1. Tl$_3$SbO$_3$ (Pc): r²SCAN+rVV10 net magnetization 0.0 μ_B/atom
2. Cr3Si-type Mo$_3$Be: r2SCAN net magnetization 0.0 μ_B/atom
3. ThOF$_2$ (P6$_3$/mmc): r2SCAN net magnetization 0.0 μ_B/atom
4. Hf$_2$RhAu intermetallic (P4/nmm): r2SCAN net magnetization 0.0 μ_B/atom
5. BaCuAs (P63/mmc): PBE net magnetization 0.0 μ_B/atom
6. CaTaAs$_2$F$_{13}$ (P1): r2SCAN net magnetization 0.0 μ_B/atom
7. AcTe (Pm-3m): r²SCAN+rVV10 net magnetization 0.3 μ_B/atom
8. Mg$_2$PoTe (P3m1): r2SCAN net magnetization 0.0 μ_B/atom
9. HgTaF7 (Cmcm): r2SCAN net magnetization 0.0 μ_B/atom
10. Hf$_2$N$_2$Po (P2$_1$/m): r²SCAN+rVV10 net magnetization 0.0 μ_B/atom
11. cesium thorium antimonide CsTh$_3$Sb$_4$ (R$\bar{3}$m): r2SCAN net magnetization 0.0 μ_B/atom
12. NbPSe (Immm): r²SCAN+rVV10 net magnetization 0.0 μ_B/atom
13. B27 YCu: r2SCAN net magnetization 0.0 μ_B/atom
14. BaPd(SeO$_3$)$_2$ (C2/m): r2SCAN net magnetization 0.0 μ_B/atom
15. CsAu$_3$Sn$_4$ intermetallic (P$\bar{3}$m1): PBE net magnetization 0.0 μ_B/atom
16. In2ZrBr6 (I4/m): r²SCAN+rVV10 net magnetization 0.0 μ_B/atom